## initially adsorbate-free p(2×2) buckled-dimer Si0.5Ge0.5(100), bearing 6.5 adsorbed H atoms per nm², lateral cell area of 1.23 nm²
r2SCAN+rVV10 results
remark: from a provisional projection; one random arrangement of the alloy
bond-averaged H-Ge ICOHP for added H atoms with Ge coordination number 1: -6.07 eV
average H–Ge ICOBI of added H atoms coordinated to 1 Ge: 0.93